Simulation summary

one-shot HSE06 on r²SCAN+rVV10 orbitals and geometries gives an M-phase (P21/c) Hf0.5Zr0.5O2 (001) film with 6 layers of metal ions and vacuum on both sides (ordering: alternating Hf/Zr planes, surface substitution: O → 2 F, substitutions per face per cell: 1, cell area: 27 Å²) (remark: not checked against measurements; the k-mesh can miss a band edge) an electron affinity (from the bulk band edge, face with the higher vacuum level) of 2.95 eV and an electron affinity (from the bulk band edge, face with the lower vacuum level) of 2.87 eV.
r²SCAN+rVV10 predicts that a free-standing (111) film of 5 cation layers cut from monoclinic (P21/c) HfO2 (with 1 HCl taken up on each face per 49 Å² cell) (remark: not checked against measurements; sensitive to the arrangement of H; the k-mesh can miss a band edge) has an electron affinity (from the bulk band edge, mean of both faces) of 3.57 eV.
HSE06 on r²SCAN+rVV10 geometries gives a vacuum-separated ZrO2 (101) slab containing 6 cation planes and constructed from the non-centrosymmetric orthorhombic structure (space group Pca2_1) (polarization along the c axis, (1×2) surface cell, 1 O²⁻ added to the positive side and 1 removed from the negative side per 74 Å²) (remark: not checked against measurements; the k-mesh can miss a band edge) an electron affinity (from the bulk band edge, polarization's positive face) of 2.08 eV and an electron affinity (from the bulk band edge, polarization's negative face) of 1.75 eV.